Calculated properties

DFT-r2SCAN run on Bi2AgPd8 (space group C2/m, monoclinic) finished: unscreened plasma energy of free electrons = 3.51 eV, least unscreened plasma energy over polarisations = 3.14 eV, plasmonic quality −ε1/ε2 at 633 nm = 0.35, sunlight absorbed by an opaque piece = 35 %, daylight through a 10 nm film = 23 %, width of hyperbolic range = 0.00 eV
DFT-r2SCAN run on Ti3CSbN (space group P-3m1, trigonal) finished: unscreened plasma energy of free electrons = 4.83 eV, least unscreened plasma energy over polarisations = 3.53 eV, lowest plasmon = 16.03 eV, plasmonic quality −ε1/ε2 at 633 nm = 0.59, sunlight absorbed by an opaque piece = 37 %, daylight through a 10 nm film = 34 %
DFT-r2SCAN run on InAu2Ba (space group Pnma, orthorhombic) finished: unscreened plasma energy of free electrons = 2.83 eV, least unscreened plasma energy over polarisations = 2.04 eV, lowest plasmon = 9.20 eV, plasmonic quality −ε1/ε2 at 633 nm = 0.32, sunlight absorbed by an opaque piece = 41 %, daylight through a 10 nm film = 35 %
DFT-r2SCAN run on CuNi3 (space group Imm2, orthorhombic) finished: unscreened plasma energy of free electrons = 6.08 eV, least unscreened plasma energy over polarisations = 5.61 eV, plasmonic quality −ε1/ε2 at 633 nm = 0.72, sunlight absorbed by an opaque piece = 28 %, daylight through a 10 nm film = 24 %, width of hyperbolic range = 0.00 eV
DFT-r2SCAN run on Rh2La3Ge3 (space group Cmcm, orthorhombic) finished: unscreened plasma energy of free electrons = 2.54 eV, least unscreened plasma energy over polarisations = 1.72 eV, lowest plasmon = 14.04 eV, sunlight absorbed by an opaque piece = 47 %, daylight through a 10 nm film = 28 %, width of hyperbolic range = 0.00 eV
DFT-r2SCAN run on La3Zn2In (space group P4/mmm) finished: unscreened plasma energy of free electrons = 3.59 eV, least unscreened plasma energy over polarisations = 3.47 eV, lowest plasmon = 11.66 eV, plasmonic quality −ε1/ε2 at 633 nm = 0.12, sunlight absorbed by an opaque piece = 39 %, daylight through a 10 nm film = 20 %
DFT-r2SCAN run on GaZn2La8 (space group C2/m, monoclinic) finished: unscreened plasma energy of free electrons = 2.35 eV, least unscreened plasma energy over polarisations = 2.05 eV, lowest plasmon = 10.79 eV, plasmonic quality −ε1/ε2 at 633 nm = 0.45, sunlight absorbed by an opaque piece = 32 %, daylight through a 10 nm film = 19 %
DFT-r2SCAN run on SnIn4Ag (space group Fddd, orthorhombic) finished: unscreened plasma energy of free electrons = 7.27 eV, least unscreened plasma energy over polarisations = 6.94 eV, lowest plasmon = 11.22 eV, plasmonic quality −ε1/ε2 at 633 nm = 2.0, sunlight absorbed by an opaque piece = 13 %, daylight through a 10 nm film = 15 %
DFT-r2SCAN run on Al2NiTa3N (space group Fd-3m, cubic) finished: unscreened plasma energy of free electrons = 1.59 eV, lowest plasmon = 20.44 eV, sunlight absorbed by an opaque piece = 45 %, daylight through a 10 nm film = 25 %, mean interband ε2 from 800 to 2500 nm = 41
DFT-r2SCAN run on AlGaRh4Co2 (space group P4/mmm, tetragonal) finished: unscreened plasma energy of free electrons = 4.15 eV, least unscreened plasma energy over polarisations = 4.06 eV, lowest plasmon = 19.31 eV, sunlight absorbed by an opaque piece = 43 %, daylight through a 10 nm film = 17 %, width of hyperbolic range = 0.00 eV
DFT-r2SCAN run on Ga2RuMg8 (space group C2/m, monoclinic) finished: unscreened plasma energy of free electrons = 4.45 eV, least unscreened plasma energy over polarisations = 4.10 eV, lowest plasmon = 12.62 eV, plasmonic quality −ε1/ε2 at 633 nm = 0.20, sunlight absorbed by an opaque piece = 34 %, daylight through a 10 nm film = 16 %
DFT-r2SCAN run on AlNiAu2 (space group P4/mmm, tetragonal) finished: unscreened plasma energy of free electrons = 5.70 eV, least unscreened plasma energy over polarisations = 3.99 eV, lowest plasmon = 14.76 eV, sunlight absorbed by an opaque piece = 38 %, daylight through a 10 nm film = 17 %, width of hyperbolic range = 0.00 eV